## NH₂/H-terminated Si(100)-(2×1) (one of each per dimer, all NH₂ on the same side of the dimer row), reaction N-H* + Zr(NMe2)4 → N-Zr(NMe2)3* + HNMe2 (first ligand exchange), simulation box cross-sectional area: 1.18 nm2
HSE06-D3(BJ)//r²SCAN+rVV10 results
remark: its k-points omit Γ, so the gap may be too wide
lowest unoccupied eigenvalue of the final-state slab (E_vac = 0, any gas-phase product removed): -2.41 eV

## α-cristobalite SiO2(101) with 4.9 Si-H per nm², etch step (*O)3SiH + HF(g) → (*O)3SiF + H2(g) (HF replacing H), 1.63 nm² cell
HSE06-D3(BJ)//r²SCAN+rVV10 results
lowest unoccupied eigenvalue of the reacted slab, referenced to the vacuum level, with no gas-phase products present: -0.63 eV